Computed values

RbNaZnS<sub>2</sub> [C2/c] | DFT (r2SCAN) | smallest first-neighbour distance of sodium 2.717 angstrom | longest center-to-vertex distance in the Na coordination polyhedron 2.718 angstrom
Cs<sub>2</sub>K<sub>3</sub>NaH<sub>4</sub>F<sub>2</sub> [C2] | DFT (r2SCAN) | smallest first-neighbour distance of sodium 2.279 angstrom | longest center-to-vertex distance in the Na coordination polyhedron 2.456 angstrom